beta-silicon nitride, defect pair of a silicon-on-nitrogen antisite defect and a missing nitrogen atom, charge -1, spin 1/2, on the N site with 3 Si at a mean 1.74 Å and the N site with 3 Si at a mean 1.74 Å, about C1 symmetry, nucleus: N with 3 Si at 1.72 to 1.77 Å, 1.77 Å from the atom with the most spin
functional: r2SCAN on HSE06 geometries
remark: this charge is never the stable one; in a test radical the isotropic part was over 25% off the all-electron value
isotropic part of the nitrogen-14 hyperfine tensor: 20.3 MHz
nitrogen-14 anisotropic hyperfine parameter (A∥ − a)/2: 3.32 MHz